{"formula": "CaAuGa5", "sg": "P4/mmm", "xc": "r2SCAN", "average QTAIM charge of Ca [e]": 1.27, "average QTAIM charge of Au [e]": -1.17, "average QTAIM charge of Ga [e]": -0.02}
{"formula": "Sc4SnSe3", "sg": "I4/mmm", "xc": "r2SCAN", "average QTAIM charge of Sc [e]": 1.59, "average QTAIM charge of Sn [e]": -1.80, "average QTAIM charge of Se [e]": -1.51}
{"formula": "Ca8Pt3Au2", "sg": "Cmmm", "xc": "r2SCAN", "average QTAIM charge of Ca [e]": 1.31, "average QTAIM charge of Pt [e]": -2.07, "average QTAIM charge of Au [e]": -2.14}
{"formula": "C20H20AgF6N4P", "sg": "I-4", "xc": "r2SCAN+rVV10", "average QTAIM charge of Ag [e]": 0.61, "average QTAIM charge of C [e]": 0.19, "average QTAIM charge of P [e]": 4.00, "average QTAIM charge of N [e]": -1.31, "average QTAIM charge of H [e]": 0.09, "average QTAIM charge of F [e]": -0.83}
{"formula": "Cs4LiPu3O12", "sg": "I4/m", "xc": "r2SCAN+U", "average QTAIM charge of Cs [e]": 0.85, "average QTAIM charge of Li [e]": 0.95, "average QTAIM charge of Pu [e]": 2.70, "average QTAIM charge of O [e]": -1.04}
{"formula": "TiCu6Be6", "sg": "Immm", "xc": "r2SCAN", "average QTAIM charge of Ti [e]": 1.49, "average QTAIM charge of Cu [e]": -1.61, "average QTAIM charge of Be [e]": 1.36}
{"formula": "CsSnAs", "sg": "C2/m", "xc": "r2SCAN+rVV10", "average QTAIM charge of Cs [e]": 0.70, "average QTAIM charge of Sn [e]": 0.35, "average QTAIM charge of As [e]": -1.05}
{"formula": "Rb2BaThO4", "sg": "P2/m", "xc": "r2SCAN", "average QTAIM charge of Rb [e]": 0.81, "average QTAIM charge of Ba [e]": 1.50, "average QTAIM charge of Th [e]": 2.62, "average QTAIM charge of O [e]": -1.43}